Calculated properties

BEEF-vdW gives a 2D sheet of Mo₂ReSSe₅ in No. 8 (1L) (remark: doubtful: the average over energy may be far from the value at the Fermi level itself, and can even change the other way) a density of electronic states g(E) within roughly 0.2 eV on either side of the Fermi level of 0.621 states/eV per atom.
BEEF-vdW gives a CaY₈(110) slab in No. 139 (slab thickness = 22.6 Å) (remark: doubtful: it includes the strain energy of another functional's geometry) a surface energy per unit area of 1.09 J m-2.
r2SCAN meta-GGA gives FePt₄Pd₄ in No. 139 a density of electronic states g(E) within roughly 0.4 eV on either side of the Fermi level of 0.875 states/eV per atom, a spin polarization near the Fermi level of -15.27 % and a maximum atom-resolved spin moment of 3.485 μB.
DFT (PBEsol) gives RuNi₄Al₅ in No. 83 a density of electronic states g(E) within roughly 0.4 eV on either side of the Fermi level of 0.452 states/eV per atom.
r2SCAN meta-GGA gives a K₂NaCrH₆(110) slab in No. 225 (slab thickness = 5.7 Å) an electron affinity of 1.59 eV.
HSE06 hybrid DFT predicts that a KNaMoO₂F₄(100) slab in No. 129 (slab thickness = 9.0 Å) has an electron affinity of 4.74 eV.
r2SCAN meta-GGA gives a lead atom occupying a gallium lattice site in Zn₂GaNO₂ in No. 36 (1 in every 6 substituted) a unit-cell parameter a of 9.757 Å, a unit-cell edge length b of 5.622 Å, a lattice parameter c of 5.285 Å, an avg. dopant–NN distance (4 neighbors) of 2.217 Å and a relative variation of the volume per atom of 3.238 %.
PET-OMat-S (machine-learned potential) predicts that a Ti₃CuZn₂(110) slab in No. 123 (slab thickness = 5.9 Å) has a surface energy per unit area of 1.63 J m-2.
vdW-DF3-opt1 gives a neutral Ti vacancy in Hf5ZrTi2N4 in P1 (36-atom cell, from the pure elements) (remark: doubtful: it includes the strain energy of another functional's geometry) an E_f of 3.91 eV.
PET-OMat-S (machine-learned potential) predicts that a cadmium atom occupying a scandium lattice site (site 1 of 4) in Sc₄HfTiO₁₀ in No. 8 (1 in every 12 substituted) has an energy of substitution of 7.26 eV.
HSE06 hybrid DFT predicts that a VIr₃(0001) slab in No. 194 (slab thickness = 4.3 Å) has a theoretical energy band gap of 0.00 eV.
PET-MAD-S 1.6+D3(BJ) (machine-learned potential) predicts that SbAt₃ in No. 148 has a Voigt–Reuss–Hill shear modulus of 9.82 GPa, an aggregate Young's modulus Y (VRH) of 23.72 GPa, an elastic stiffness c11 of 23.16 GPa, an elastic stiffness c12 of 6.71 GPa, an elastic stiffness c13 of 6.73 GPa and an elastic stiffness c33 of 37.64 GPa.
r2SCAN meta-GGA gives a neutral tin vacancy (next to 2 Sn) in Sr₃AuSn₃ in No. 2 (28-site supercell) a maximum host-atom displacement Δr_max of 0.152 Å.
r2SCAN meta-GGA gives the (010) surface of LaO2 in Amm2 (7.4 Å film) a surface energy per unit area of 1.21 J m-2.
DFT (PBEsol) predicts that a tungsten atom occupying a niobium lattice site in HfNb₂C₂ in No. 12 (1 in every 14 substituted) has a density of electronic states g(E) within roughly 0.4 eV on either side of the Fermi level of 0.316 states/eV per atom.
r2SCAN meta-GGA predicts that a beryllium atom occupying an indium lattice site in CdIn₂O₄ in No. 141 (1 in every 8 substituted) has a theoretical width of the largest electronic gap close to EF of 1.349 eV and a theoretical HOMO-LUMO energy gap ΔEHL of 0.000 eV.
DFT-LDA predicts that RuCoGaGe in No. 216 has a theoretical energy band gap of 0.00 eV.
DFT (PBEsol) gives a neutral molybdenum vacancy in MoCo₃ in No. 139 (supercell size: 32 atoms, chemical potential limit: Mo-rich) an E_f of 3.14 eV.
r2SCAN+D3(BJ) gives a neutral S interstitial in NbMo2ReS8 in Imm2 (24-atom cell) (remark: doubtful: the cells may differ in a second way, such as a distortion that only some of them made, so their differences needn't come from the stated change) a maximum host-atom displacement Δr_max of 1.001 Å.
r2SCAN+SOC gives a tungsten atom occupying a niobium lattice site in Nb₄BSi in No. 124 (1 in every 16 substituted) (remark: doubtful: the cells may differ in a second way, such as a distortion that only some of them made, so their differences needn't come from the stated change) a density of electronic states g(E) within roughly 0.4 eV on either side of the Fermi level of 0.460 states/eV per atom.
r2SCAN meta-GGA gives Fe substituting for Si in Bi2Si3O9 in P63/m (1 in 6) a unit-cell parameter a of 6.913 Å, a lattice parameter c of 9.505 Å, an avg. dopant–NN distance (4 neighbors) of 1.776 Å and a relative variation of the volume per atom of 1.629 %.
PET-OMAD-S (machine-learned potential) gives Mo₃WOs₂Te₈ in No. 1 a compression modulus of 45 GPa.
r2SCAN meta-GGA predicts that a SrSbS₂I(110) slab in No. 11 (slab thickness = 8.4 Å) (remark: doubtful: the cells may differ in a second way, such as a distortion that only some of them made, so their differences needn't come from the stated change) has a surface energy per unit area of 0.14 J m-2.
HSE06 hybrid DFT predicts that Ti₈PbSi₃N₄ in No. 166 (remark: doubtful: the cell and its end members may not have kept one structure) has an enthalpy of mixing ΔH_mix from the R3̄m end members Ti₂PbN and Ti₂SiN of 37.83 meV per atom.
r2SCAN+D3(BJ)-ATM+SOC predicts that a Cd₃Se₂Te(010) slab in No. 43 (slab thickness = 6.6 Å) (remark: doubtful: it includes the strain energy of another functional's geometry) has a surface energy per unit area of 0.42 J m-2.
HSE06 hybrid DFT predicts that a bromine atom occupying a sulfur lattice site in CdZn₂STe₂ in No. 44 (1 in every 5 substituted) (remark: doubtful: it includes the strain energy of another functional's geometry) has an energy of substitution of 1.24 eV.
DFT (PBEsol) gives MgTaGe in No. 129 a density of electronic states g(E) within roughly 0.2 eV on either side of the Fermi level of 0.377 states/eV per atom.
r2SCAN meta-GGA gives a neutral tellurium vacancy (4-fold site) in V₄AgTe₈ in No. 119 (26-site supercell) an average outward movement of the atoms coordinating the defect site of 0.174 Å and a maximum host-atom displacement Δr_max of 0.196 Å.
DFT (PBEsol) gives MnIr₃ in No. 194 (remark: not the ground state) a density of electronic states g(E) within roughly 0.4 eV on either side of the Fermi level of 1.027 states/eV per atom, a spin polarization near the Fermi level of 38.85 %, a Voigt–Reuss–Hill shear modulus of 164.8 GPa, an aggregate Young's modulus Y (VRH) of 421.5 GPa, an elastic stiffness c11 of 579.8 GPa and an elastic stiffness c12 of 174.6 GPa.
BLYP predicts that a tin atom occupying an iron lattice site (next to 4 Fe and 4 Ge) in Fe₃Ge in No. 225 (1 in every 24 substituted) has a density of electronic states g(E) within roughly 0.4 eV on either side of the Fermi level of 0.846 states/eV per atom, a spin polarization near the Fermi level of -25.25 %, a total spin moment per cell of 46.03 μB and a maximum atom-resolved spin moment of 2.531 μB.
HSE06+D3 predicts that ZnPS₃ in No. 2 (remark: doubtful) has a hole effective mass (harmonic mean over directions) of 1.040 m₀.
DFT (PBEsol) gives Sc₄Pd₂NiZn in No. 166 a mean atomic volume of 17.1 Å^3/atom.